Calculated properties

* monoclinic Sn<sub>4</sub>Ge<sub>6</sub>S<sub>2</sub>Te<sub>5</sub>Se<sub>3</sub> (Pm): r2SCAN (remark: doubtful: so small a gap may close between the k-points) median optical excitation energy 1.723 eV
* trigonal BaCaAu<sub>2</sub>As<sub>2</sub> (11-20) (P-3m1), thickness t = 11.1 Å: HSEsol+SOC (remark: doubtful: so small a gap may close between the k-points) computed band gap E<sub>g</sub> 0.09 eV
* monoclinic Pb<sub>5</sub>STe<sub>4</sub> (C2/m), Bi-for-Pb substitution (next to 6 Te), substitution level 1/15: r2SCAN mean dopant-site bond length (CN = 6) 3.168 Å, relative change in mean atomic volume -0.138 %
* tetragonal Rb<sub>2</sub>NbO<sub>3</sub>F (100) (I4mm), thickness t = 4.0 Å: HSE06 computed minimum direct energy gap 5.065 eV
* cubic PbTe<sub>2</sub> (001) (Pa-3), thickness t = 7.6 Å: HSE06 CBM depth below vacuum 3.30 eV
* tetragonal Ti<sub>2</sub>Rh (I4/mmm), Pd-for-Rh substitution, substitution level 1/9: PBEsol DOS within ~0.4 eV of E<sub>F</sub> 0.650 states/eV per atom
* IrCu2Al9 (P4/mmm): MS1 DOS within ~0.4 eV of E<sub>F</sub> 0.331 states/eV per atom
* orthorhombic CdZn<sub>3</sub>Se<sub>2</sub>Te<sub>2</sub> (Pmm2), As-for-Se substitution (next to 4 Zn), substitution level 1/8: HSE06 substitution energy 2.30 eV
* orthorhombic AgInS<sub>2</sub> (100), thickness t = 3.5 Å: HSE06 CBM depth below vacuum 3.31 eV
* orthorhombic HfZrCo<sub>2</sub>Zn (Imm2): PBEsol+DMFT largest lasting magnetic moment of any d shell in the paramagnetic regime 0.144 μB, maximum instantaneous local moment of a d shell 1.419 μB, effective mass enhancement 1.194
* monoclinic Co<sub>2</sub>Ni<sub>3</sub> (C2/m): r2SCAN compression modulus 218 GPa
* Y4CS3 (I4/mmm), (100) surface, 8.1 Å film: HSE06 work function 2.29 eV
* monoclinic MoNiB<sub>2</sub> (010) (P2<sub>1</sub>/m), thickness t = 4.5 Å: PBEsol work function 4.98 eV
* D0c Pt<sub>3</sub>Al, Pb-for-Al substitution, substitution level 1/8: PBEsol substitution energy 2.77 eV
* La2Ni3IrGe4 (Cmm2), In substituting for Ge (next to 2 Ir and 2 Ni), 1 in 12: optB88-vdW DOS within ~0.4 eV of E<sub>F</sub> 0.701 states/eV per atom
* rhombohedral Mg<sub>2</sub>PbMnO<sub>6</sub> (R3): PBEsol+U (remark: doubtful) orientationally averaged effective hole mass (harmonic average) 3.040 m₀
* MnFe8 (I4/mmm), (110) surface, 5.9 Å film: PBEsol magnetization M 2.13 μB per atom
* rhombohedral CsLaTe<sub>2</sub> (11-20) (R-3m), thickness t = 4.7 Å: HSE06 computed minimum direct energy gap 3.057 eV
* tetragonal CrPO<sub>5</sub> (P4/n), isolated sheet, 2 monolayers: rVV10 ionization potential (IP) 7.22 eV
* orthorhombic CaAg<sub>2</sub>GeF<sub>8</sub> (010) (Cmmm), thickness t = 7.6 Å: PBEsol ionization potential (IP) 6.30 eV
* orthorhombic Ca<sub>2</sub>GeP<sub>2</sub> (Cmc2<sub>1</sub>), neutral P self-interstitial, supercell size: 30 atoms: r2SCAN computed largest gap near E<sub>F</sub> 0.476 eV, computed occupied-unoccupied gap 0.000 eV
* tetragonal NbRh<sub>2</sub>Al<sub>3</sub> (P4/mmm), Hg-for-Al substitution (8-fold site), substitution level 1/12: OFR2 DOS within ~0.4 eV of E<sub>F</sub> 0.376 states/eV per atom
* PtTe (R-3m), Mg substituting for Pt, 3.85% Mg: optB88-vdW (remark: doubtful: the k-mesh, or the interpolation on it, may be too coarse) DOS within ~0.4 eV of E<sub>F</sub> 0.468 states/eV per atom
* Pt2Pd4In (C2/m), (100) surface, 8.6 Å film: r²SCAN+SOC DOS within ~0.2 eV of E<sub>F</sub> 1.096 states/eV per atom